| Formula | Symmetry | Case | Functional | Result |
|---|---|---|---|---|
| FeRu3Al4 | P4/mmm, No. 123 | - | PBEsol | polycrystalline shear wave velocity 3.834 km s⁻¹; Debye temperature from elastic constants 542.7 K |
| TiPd2Sn | I4/mmm, No. 139 | - | AM05 | theoretical band-gap energy 0.00 eV |
| CdTiSeO6 | P312, No. 149 | - | B3LYP | c33 143.9 GPa; c44 30.46 GPa; Hill-averaged Poisson ratio 0.326; longitudinal sound speed in the polycrystalline material 6.069 km s⁻¹; polycrystalline shear wave velocity 3.082 km s⁻¹; Debye temperature from elastic constants 450.7 K |
| SrCa2Ga4 | Immm, No. 71 | biaxial ε_∥ = +3.6%, (001) plane | r2SCAN | theoretical band-gap energy 0.00 eV |